| Crystal | Case | Theory | Remark | Result |
|---|---|---|---|---|
| isolated system of one neutral chlorine atom and one neutral silver atom | lowest electronic state found, relative to the separated-atom limit | scalar-relativistic r2SCAN | not checked against measurements | interaction energy ΔE$_{int}$ at 0.6 Å 839.2 eV; interaction energy ΔE$_{int}$ at 0.7 Å 506.7 eV; interaction energy ΔE$_{int}$ at 0.8 Å 299.1 eV; interaction energy ΔE$_{int}$ at 0.9 Å 178.9 eV; interaction energy ΔE$_{int}$ at 1 Å 110.1 eV; interaction energy ΔE$_{int}$ at 1.1 Å 69.34 eV |
| isolated system of one neutral cobalt atom and one neutral tin atom | lowest electronic state found, relative to the separated-atom limit | scalar-relativistic MP2 | not checked against measurements; less sure, as one determinant describes the pair poorly; far from CCSD(T), as second order isn't enough | interaction energy ΔE$_{int}$ at 1.8 Å 1.163 eV |
| an isolated pair of neutral Nb and In atoms | lowest electronic state found, relative to the separate atoms | scalar-relativistic PBE0 | not checked against measurements | interaction energy ΔE$_{int}$ at 1.4 Å 45.30 eV; interaction energy ΔE$_{int}$ at 1.5 Å 30.54 eV; interaction energy ΔE$_{int}$ at 1.6 Å 20.59 eV; interaction energy ΔE$_{int}$ at 1.8 Å 8.999 eV; interaction energy ΔE$_{int}$ at 2 Å 3.206 eV; interaction energy ΔE$_{int}$ at 2.2 Å 0.230 eV |
| isolated system of one neutral titanium atom and one neutral gallium atom | lowest electronic state found, relative to the separated-atom limit | scalar-relativistic MP2 | not checked against measurements | interaction energy ΔE$_{int}$ at 1.2 Å 39.13 eV; interaction energy ΔE$_{int}$ at 1.3 Å 25.28 eV; interaction energy ΔE$_{int}$ at 1.4 Å 16.43 eV; interaction energy ΔE$_{int}$ at 1.5 Å 10.68 eV; interaction energy ΔE$_{int}$ at 1.6 Å 6.621 eV; interaction energy ΔE$_{int}$ at 1.8 Å 1.998 eV |